First-principles data

When HfSe2 on PtTe2 is calculated with r2SCAN+rVV10 with HSE06 band edges (remark: unreliable, as it has next to no gap), the electron barrier from the lower sheet into the upper is -0.703 eV.